[MACE-MPA-0 (machine-learned potential)] RhPt8 [I4/mmm]: bulk modulus = 248 GPa
[PET-OMat-S (machine-learned potential)] Pt2NiCo3 [C2/m]: bulk modulus = 185 GPa
[PET-OMat-S+D3(BJ) (machine-learned potential)] BaFeSO6 [P312, trigonal]: bulk modulus = 101 GPa
[r2SCAN meta-GGA] ZrRuOsAl [F-43m, cubic]: bulk modulus = 218 GPa
[EAM (force field)] Cu7Ag [Fm-3m]: bulk modulus = 113 GPa
[SevenNet-l3i5+D3(BJ) (machine-learned potential)] C16H22Br6F2N2Sn [P-1, triclinic]: bulk modulus = 13 GPa
[PET-OMat-S (machine-learned potential)] Li3In [I4/mmm, tetragonal]: bulk modulus = 24 GPa
[DFT (PBEsol)] Cu5Ga [Cmmm]: bulk modulus = 157 GPa
[DFT (PBEsol)] ScNiSb [F-43m, cubic], in the unit cell of LuNiSb: bulk modulus = 82 GPa
[DFT (PBEsol)] Sr2UZnO6 [Fm-3m, cubic]: bulk modulus = 128 GPa
[PET-MAD-S 1.6 (machine-learned potential)] SrCdW2O8 [I-4, tetragonal]: bulk modulus = 90 GPa
[r2SCAN meta-GGA] CuCdAlTe3 [Cm]: bulk modulus = 49 GPa